Computed values

orthorhombic Y2In5Ga (Pbam) / r2SCAN meta-GGA / average atomic basin volume of yttrium from Bader analysis 17.0 Å^3 / average atomic basin volume of indium from Bader analysis 26.4 Å^3 / average atomic basin volume of gallium from Bader analysis 24.0 Å^3
monoclinic La4N2Te2S (C2/m) / r2SCAN+rVV10 / average atomic basin volume of lanthanum from Bader analysis 22.1 Å^3 / average atomic basin volume of nitrogen from Bader analysis 16.8 Å^3 / average atomic basin volume of tellurium from Bader analysis 44.0 Å^3 / average atomic basin volume of sulfur from Bader analysis 27.9 Å^3